SevenNet-0 (machine-learned potential) gives In₄GaSb₂As₃ in No. 8 a longitudinal sound velocity v_l (polycrystalline) of 3.412 km/s, a polycrystalline transverse sound velocity of 1.692 km/s and a Debye temperature (elastic) of 180.0 K.
GGA-PBE gives SnGeSi2O8 in C2 a longitudinal sound velocity v_l (polycrystalline) of 3.823 km/s, a polycrystalline transverse sound velocity of 2.673 km/s and a Debye temperature (elastic) of 341.1 K.
GGA-PBEsol predicts that vacancy-ordered double perovskite Cs₂SnCl₆ in No. 225 has a longitudinal sound velocity v_l (polycrystalline) of 2.301 km/s, a polycrystalline transverse sound velocity of 1.300 km/s and a Debye temperature (elastic) of 137.2 K.
GGA-PBEsol predicts that TaMo₂N₃ in No. 155 has a longitudinal sound velocity v_l (polycrystalline) of 7.552 km/s, a polycrystalline transverse sound velocity of 4.259 km/s and a Debye temperature (elastic) of 651.0 K.
MACE-MPA-0 (machine-learned potential) gives In3Al2GaP2As4 in C2 a longitudinal sound velocity v_l (polycrystalline) of 4.795 km/s, a polycrystalline transverse sound velocity of 2.505 km/s and a Debye temperature (elastic) of 283.7 K.
PET-OMat-S (machine-learned potential) gives GaSb a longitudinal sound velocity v_l (polycrystalline) of 4.029 km/s, a polycrystalline transverse sound velocity of 2.392 km/s and a Debye temperature (elastic) of 253.8 K. In experiments on it, the longitudinal speed of sound is 4.3 km/s, the transverse speed of sound is 2.52 km/s and the Debye temperature is 265 K.
GGA-PBEsol predicts that FeCoNi in P3m1 has a longitudinal sound velocity v_l (polycrystalline) of 5.687 km/s, a polycrystalline transverse sound velocity of 2.681 km/s and a Debye temperature (elastic) of 408.2 K.
LDA gives Ca₃MgSe₄ in No. 221 a longitudinal sound velocity v_l (polycrystalline) of 5.114 km/s, a polycrystalline transverse sound velocity of 3.015 km/s and a Debye temperature (elastic) of 347.5 K.
PBE+D4 gives GaP a longitudinal sound velocity v_l (polycrystalline) of 6.144 km/s, a polycrystalline transverse sound velocity of 3.586 km/s and a Debye temperature (elastic) of 436.0 K. Experiment gives it a longitudinal speed of sound of 6.33 km/s, a transverse speed of sound of 3.75 km/s and a Debye temperature of 446 K (sphalerite).
MACE-MPA-0 (machine-learned potential) gives In3GaPSb3 in Amm2 a longitudinal sound velocity v_l (polycrystalline) of 3.656 km/s, a polycrystalline transverse sound velocity of 1.912 km/s and a Debye temperature (elastic) of 200.0 K.
MACE-MPA-0 (machine-learned potential) predicts that In₃AlGa₂P₂As₄ in No. 21 has a longitudinal sound velocity v_l (polycrystalline) of 4.599 km/s, a polycrystalline transverse sound velocity of 2.420 km/s and a Debye temperature (elastic) of 273.4 K.
GGA-PBEsol gives YScP₂O₈ in No. 119 a longitudinal sound velocity v_l (polycrystalline) of 7.870 km/s, a polycrystalline transverse sound velocity of 4.217 km/s and a Debye temperature (elastic) of 626.9 K.